Computed values

Compound, System, Functional, Remark, "Reaction energy for filling the oxygen vacancy with ½N2 (charge state 0 → -1, Fermi level at the CBM, negative if favorable) [eV]", "Reaction energy for filling the oxygen vacancy with ½N2 (charge state +2 → -1, Fermi level at the CBM, negative if favorable) [eV]"
N on O's site in amorphous InGaZnO4, "at an O site originally bonded to Ga at 1.89 Å, Zn at 1.95 Å, In at 2.12 Å", DD-PBE0, "a learned potential made the glass; not checked against measurements, and a related check on crystals missed; one site in one model", -0.62, -1.47